Computed values

Task: estimate the r2SCAN-D4/SMD//B3LYP-D4 result for the aqueous cleavage of the Ge-O bond of Ge(OH)3-OGeH3 (a cluster model of GeO2) by H3PO4 (3 further explicit waters, etchant at 1 mol/L, associative path) (remark: this method missed its lab check; the change with temperature is unreliable).
Answer: log10 of the Eyring rate per bond in s⁻¹ (80 °C, 1 mol/L of etchant) 6.7 and log10 of the Eyring rate per bond in s⁻¹ (160 °C, 1 mol/L of etchant) 5.6

Q: What does DD-r2SCAN give for a Li interstitial defect next to a substitutional Zn atom (Liᵢ–Zn_Si) in Si (spin state with total moment 1 μB for defect charge 0 and 0 μB for defect charge -1) (remark: from an extrapolated curve; such values missed their lab check)?
A: The relaxation energy (charge 0, from the geometry of charge -1) is 0.06 eV and the Huang Rhys factor (charge 0, from the geometry of charge -1) is 2.7.

Task: estimate the r2SCAN+rVV10 result for ZrO₂ (Pca2₁) doped with Ge at 6.25% of the cation sublattice (uniform switching through the tetragonal structure, (111) film, ε_biax = +2%, one quasirandom Zr₃₀Ge₂O₆₄ cell) (remark: the polar phase is strongly distorted; the tetragonal structure is distorted).
Answer: mean travel of the anions relative to the cations 0.393 Å and effective charge of an anion over its travel -1.93 e

Task: estimate the HSE06 ΔSCF result for a Si atom (bonded to 3 Si at 2.35 to 2.42 Å; 0.0 Å from the defect's centre; 0.4 Å into the Si from the Si/SiO2 interface at the channel's lower face) at a Si dangling bond (backed by three Si) (charge -1; 0.4 Å into the Si from the Si/SiO2 interface at the channel's lower face) in a stack of Si(001)/SiO₂/HfO₂ stack (remark: atoms' shifts narrowly missed their lab check; one small model of the interface; the frozen core made Si's shifts 12% too large in test molecules).
Answer: core-level Si 2p binding-energy shift (relative to the mean line inside the Si without the defect) -1.42 eV